First-principles data

Compound & Symmetry & Case & Theory & Remark & Result \\
\hline
Au₃Cu₂Sn & C2/m & - & DFT (PBEsol) & - & E_f 0.0 eV atom⁻¹ \\
Al₃AsGaSb₃ & Amm2 & under an applied pressure of 2 GPa & N12 & without LO-TO splitting & highest Γ-point phonon frequency 364 cm^-1 \\
CaNiRhSi₂ & I4̄m2 & uniaxial strain ε = -1.2% along [110] & HSE06 hybrid DFT & without LO-TO splitting & highest Γ-point phonon frequency 396 cm^-1 \\
ZnSb2Te & R3m & - & GAM & doubtful: it includes the strain energy of another functional's geometry & E_f -0.1 eV atom⁻¹ \\